Simulation summary

Crystal & Functional & Remark & Result \\
\hline
HfZrOxNy glass (Hf:Zr = 91:9, O:N = 93:7) & r2SCAN+rVV10 & a learned potential made the glass & harmonic heat capacity (500 K) 0.324 J/(g K); harmonic heat capacity (600 K) 0.335 J/(g K) \\
Ta0.52Al0.48O2.02 glass & r2SCAN+rVV10 & a learned potential made the glass & harmonic heat capacity (500 K) 0.464 J/(g K); harmonic heat capacity (600 K) 0.484 J/(g K) \\
(In2O3)0.71(ZnO)0.29 glass & r2SCAN+rVV10 & a learned potential made the glass & harmonic heat capacity (100 K) 0.172 J/(g K); harmonic heat capacity (150 K) 0.248 J/(g K); harmonic heat capacity (200 K) 0.305 J/(g K); harmonic heat capacity (250 K) 0.346 J/(g K); harmonic heat capacity (300 K) 0.374 J/(g K); harmonic heat capacity (400 K) 0.409 J/(g K) \\
Si0.59Li0.3B0.11O1.495 glass & r2SCAN+rVV10 & a learned potential made the glass & harmonic heat capacity (100 K) 0.306 J/(g K); harmonic heat capacity (150 K) 0.487 J/(g K); harmonic heat capacity (200 K) 0.638 J/(g K); harmonic heat capacity (250 K) 0.763 J/(g K); harmonic heat capacity (300 K) 0.866 J/(g K); harmonic heat capacity (400 K) 1.02 J/(g K) \\
amorphous Si72Ca17Y11 oxynitride with 33% N & r2SCAN+rVV10 & a learned potential made the glass & harmonic heat capacity (500 K) 0.845 J/(g K); harmonic heat capacity (600 K) 0.895 J/(g K) \\
Si0.54B0.36Zn0.1O1.72 glass & r2SCAN+rVV10 & a learned potential made the glass; the cells have voids & harmonic heat capacity (100 K) 0.283 J/(g K); harmonic heat capacity (150 K) 0.422 J/(g K); harmonic heat capacity (200 K) 0.542 J/(g K); harmonic heat capacity (250 K) 0.645 J/(g K); harmonic heat capacity (300 K) 0.734 J/(g K); harmonic heat capacity (400 K) 0.874 J/(g K) \\
non-crystalline B26Fe62Nb12 & DFT-r2SCAN & a learned potential made the glass & harmonic heat capacity (500 K) 0.479 J/(g K); harmonic heat capacity (600 K) 0.489 J/(g K) \\
Sb8Sn13Te79 glass & r2SCAN+rVV10 & a learned potential made the glass & harmonic heat capacity (100 K) 0.171 J/(g K); harmonic heat capacity (150 K) 0.185 J/(g K); harmonic heat capacity (200 K) 0.190 J/(g K); harmonic heat capacity (250 K) 0.193 J/(g K); harmonic heat capacity (300 K) 0.194 J/(g K); harmonic heat capacity (400 K) 0.196 J/(g K) \\
Ti0.63Al0.24La0.13O1.815 glass & r2SCAN+rVV10 & a learned potential made the glass & harmonic heat capacity (100 K) 0.214 J/(g K); harmonic heat capacity (150 K) 0.347 J/(g K); harmonic heat capacity (200 K) 0.456 J/(g K); harmonic heat capacity (250 K) 0.540 J/(g K); harmonic heat capacity (300 K) 0.603 J/(g K); harmonic heat capacity (400 K) 0.684 J/(g K) \\
non-crystalline B20Fe75W5 & DFT-r2SCAN & a learned potential made the glass & harmonic heat capacity (500 K) 0.441 J/(g K); harmonic heat capacity (600 K) 0.449 J/(g K) \\
Al0.5Y0.28Sc0.13La0.09O1.5 glass & r2SCAN+rVV10 & a learned potential made the glass & harmonic heat capacity (100 K) 0.206 J/(g K); harmonic heat capacity (150 K) 0.326 J/(g K); harmonic heat capacity (200 K) 0.424 J/(g K); harmonic heat capacity (250 K) 0.499 J/(g K); harmonic heat capacity (300 K) 0.555 J/(g K); harmonic heat capacity (400 K) 0.630 J/(g K) \\
Ge6Sb37Te57 glass & r2SCAN+rVV10 & a learned potential made the glass & harmonic heat capacity (100 K) 0.172 J/(g K); harmonic heat capacity (150 K) 0.188 J/(g K); harmonic heat capacity (200 K) 0.195 J/(g K); harmonic heat capacity (250 K) 0.198 J/(g K); harmonic heat capacity (300 K) 0.200 J/(g K); harmonic heat capacity (400 K) 0.202 J/(g K) \\
Ti0.61Hf0.39O2 glass & r2SCAN+rVV10 & a learned potential made the glass & harmonic heat capacity (500 K) 0.504 J/(g K); harmonic heat capacity (600 K) 0.523 J/(g K) \\
amorphous Ge38In9Se53 & r2SCAN+rVV10 & a learned potential made the glass & harmonic heat capacity (500 K) 0.307 J/(g K); harmonic heat capacity (600 K) 0.309 J/(g K) \\
non-crystalline B28Mo62Si10 & DFT-r2SCAN & a learned potential made the glass & harmonic heat capacity (500 K) 0.354 J/(g K); harmonic heat capacity (600 K) 0.362 J/(g K) \\
Ta0.55La0.18Nb0.16Hf0.11O2.265 glass & r2SCAN+rVV10 & a learned potential made the glass & harmonic heat capacity (100 K) 0.139 J/(g K); harmonic heat capacity (150 K) 0.202 J/(g K); harmonic heat capacity (200 K) 0.250 J/(g K); harmonic heat capacity (250 K) 0.287 J/(g K); harmonic heat capacity (300 K) 0.314 J/(g K); harmonic heat capacity (400 K) 0.349 J/(g K) \\
C-Si glass (50 at.% Si, balance C, ρ = 2.86 g/cm³) & r2SCAN+rVV10 & a learned potential made the glass & harmonic heat capacity (500 K) 1.00 J/(g K); harmonic heat capacity (600 K) 1.07 J/(g K) \\
Ge7Sb35Se58 glass & r2SCAN+rVV10 & a learned potential made the glass & harmonic heat capacity (500 K) 0.263 J/(g K); harmonic heat capacity (600 K) 0.264 J/(g K) \\
AlLaMgOxNy glass (Al:La:Mg = 60:33:7, O:N = 79:21) & r2SCAN+rVV10 & a learned potential made the glass & harmonic heat capacity (500 K) 0.597 J/(g K); harmonic heat capacity (600 K) 0.622 J/(g K) \\
amorphous C92H8 at 3.156 g/cm³ & r2SCAN+rVV10 & a learned potential made the glass; the glass is under strong stress & harmonic heat capacity (500 K) 1.22 J/(g K); harmonic heat capacity (600 K) 1.43 J/(g K) \\
amorphous Si45Al42Hf13 oxide & r2SCAN+rVV10 & a learned potential made the glass & harmonic heat capacity (500 K) 0.747 J/(g K); harmonic heat capacity (600 K) 0.790 J/(g K) \\
amorphous Co45Fe35Al10B10 & DFT-r2SCAN & a learned potential made the glass & harmonic heat capacity (100 K) 0.237 J/(g K); harmonic heat capacity (150 K) 0.335 J/(g K); harmonic heat capacity (200 K) 0.390 J/(g K); harmonic heat capacity (250 K) 0.423 J/(g K); harmonic heat capacity (300 K) 0.444 J/(g K); harmonic heat capacity (400 K) 0.467 J/(g K) \\
Zn0.74Ga0.26O1.13 glass & r2SCAN+rVV10 & a learned potential made the glass & harmonic heat capacity (100 K) 0.234 J/(g K); harmonic heat capacity (150 K) 0.330 J/(g K); harmonic heat capacity (200 K) 0.403 J/(g K); harmonic heat capacity (250 K) 0.457 J/(g K); harmonic heat capacity (300 K) 0.495 J/(g K); harmonic heat capacity (400 K) 0.543 J/(g K) \\
non-crystalline W0.7B0.3 & DFT-r2SCAN & a learned potential made the glass & harmonic heat capacity (100 K) 0.0973 J/(g K); harmonic heat capacity (150 K) 0.123 J/(g K); harmonic heat capacity (200 K) 0.140 J/(g K); harmonic heat capacity (250 K) 0.152 J/(g K); harmonic heat capacity (300 K) 0.160 J/(g K); harmonic heat capacity (400 K) 0.171 J/(g K) \\
Zn0.32Al0.25In0.25Zr0.18O1.43 glass & r2SCAN+rVV10 & a learned potential made the glass & harmonic heat capacity (100 K) 0.201 J/(g K); harmonic heat capacity (150 K) 0.299 J/(g K); harmonic heat capacity (200 K) 0.377 J/(g K); harmonic heat capacity (250 K) 0.435 J/(g K); harmonic heat capacity (300 K) 0.477 J/(g K); harmonic heat capacity (400 K) 0.532 J/(g K) \\
amorphous C61Si33H6 at 2.788 g/cm³ & r2SCAN+rVV10 & a learned potential made the glass & harmonic heat capacity (500 K) 1.09 J/(g K); harmonic heat capacity (600 K) 1.18 J/(g K) \\
amorphous Zr48Ta25Si16Y11 oxide & r2SCAN+rVV10 & a learned potential made the glass & harmonic heat capacity (500 K) 0.489 J/(g K); harmonic heat capacity (600 K) 0.508 J/(g K) \\
Ge8S68Sb24 glass & r2SCAN+rVV10 & a learned potential made the glass & harmonic heat capacity (500 K) 0.423 J/(g K); harmonic heat capacity (600 K) 0.428 J/(g K) \\
Ge6Se60Te34 glass & r2SCAN+rVV10 & a learned potential made the glass & harmonic heat capacity (100 K) 0.201 J/(g K); harmonic heat capacity (150 K) 0.229 J/(g K); harmonic heat capacity (200 K) 0.242 J/(g K); harmonic heat capacity (250 K) 0.249 J/(g K); harmonic heat capacity (300 K) 0.253 J/(g K); harmonic heat capacity (400 K) 0.257 J/(g K) \\
Ge14S50Si36 glass & r2SCAN+rVV10 & a learned potential made the glass & harmonic heat capacity (500 K) 0.641 J/(g K); harmonic heat capacity (600 K) 0.654 J/(g K) \\
amorphous Si92Zr8 oxynitride with 17% N & r2SCAN+rVV10 & a learned potential made the glass & harmonic heat capacity (500 K) 0.899 J/(g K); harmonic heat capacity (600 K) 0.959 J/(g K) \\
Bi0.21Si0.1Te0.69O1.895 glass & r2SCAN+rVV10 & a learned potential made the glass & harmonic heat capacity (500 K) 0.393 J/(g K); harmonic heat capacity (600 K) 0.405 J/(g K) \\